Computed values

Ba₃Sb₂O₈ (space group #166), (101̄1)-oriented surface; r2SCAN; ionization potential (IP): 4.83 eV
Zn₄Mg₄CaP₆ (space group #164), (0001)-oriented surface; r2SCAN; ionization potential (IP): 4.96 eV
Mg2Zr5O12 (space group P-1), (112) surface; r2SCAN; ionization potential (IP): 6.94 eV
InCu₂La₃O₉ (space group #165), (101̄4)-oriented surface; r2SCAN+U; ionization potential (IP): 5.87 eV
SmPbNaO₄ (space group #91), (110)-oriented surface; r2SCAN (remark: 4f levels left out); ionization potential (IP): 4.99 eV
MgLu₂CeN₄ (space group #65), (021)-oriented surface; r2SCAN; ionization potential (IP): 3.67 eV
SnAg₂Te₂S (space group #36), (100)-oriented surface; r2SCAN+rVV10; ionization potential (IP): 5.12 eV
Ru₂MgO₆ (space group #162), (0001)-oriented surface; r2SCAN; ionization potential (IP): 7.58 eV
SnBeP₂ (space group #122), (100)-oriented surface; r2SCAN; ionization potential (IP): 5.50 eV
NiCoMnMo4B7N7SeS7Cl6 (space group P-3), (0001) surface; r2SCAN+rVV10; ionization potential (IP): 5.94 eV
La2CuAlO6 (space group R32), (01-18) surface; r2SCAN+U; ionization potential (IP): 6.22 eV
Ba₂PI (space group #166), (101̄4)-oriented surface; r2SCAN; ionization potential (IP): 3.43 eV
Rb2HfTeO6 (space group Fm-3m), (100) surface; r2SCAN+rVV10; ionization potential (IP): 4.66 eV
V₃KTe₃ (space group #2), (010)-oriented surface; r2SCAN+rVV10; ionization potential (IP): 4.10 eV
ilmenite-type VCuO₃ (space group #148), (0001)-oriented surface; r2SCAN; ionization potential (IP): 4.83 eV
hydrophilite (calcium dichloride), (110)-oriented surface; r2SCAN; ionization potential (IP): 7.95 eV
V₃Al₂GaO₁₂ (space group #2), (011̄)-oriented surface; r2SCAN; ionization potential (IP): 7.21 eV
Hg₂AgSi₂F₁₃ (space group #2), (001)-oriented surface; r2SCAN; ionization potential (IP): 7.90 eV
LiTlBr4 (space group P21/c), (011) surface; r2SCAN+rVV10; ionization potential (IP): 7.43 eV
Ni5ZrO4(BO3)2 (space group Pmc21), (120) surface; r2SCAN; ionization potential (IP): 4.40 eV
KSbTe₂ (space group #15), (110)-oriented surface; r2SCAN+rVV10; ionization potential (IP): 4.07 eV
Bi₂PrO₄Cl (space group #123), (001)-oriented surface; r2SCAN+rVV10 (remark: 4f levels left out); ionization potential (IP): 6.97 eV
HgSiSF6 (space group P-1), (100) surface; r2SCAN; ionization potential (IP): 7.68 eV
LiBe₄H₂₁B₄ (space group #129), (001)-oriented surface; r2SCAN; ionization potential (IP): 7.09 eV
WFeO₄Cl (space group #129), (001)-oriented surface; r2SCAN+U+rVV10; ionization potential (IP): 8.59 eV
scandium orthoarsenate (ScAsO₄) (space group #109), (110)-oriented surface; r2SCAN; ionization potential (IP): 7.26 eV
calcium scandium oxide (CaSc₂O₄) (space group #62), (001)-oriented surface; r2SCAN; ionization potential (IP): 5.97 eV
Bi2Fe4O9 (space group Pbam), (010) surface; r2SCAN+U; ionization potential (IP): 5.50 eV
Sc₂Ca₂O₅ (space group #63), (130)-oriented surface; r2SCAN; ionization potential (IP): 4.30 eV
TcRe₂O₆ (space group #162), (101̄1)-oriented surface; r2SCAN; ionization potential (IP): 5.14 eV
CoSrP (space group #109), (110)-oriented surface; r2SCAN; ionization potential (IP): 3.21 eV
Y₃BO₃N₂ (space group #187), (112̄0)-oriented surface; r2SCAN; ionization potential (IP): 3.66 eV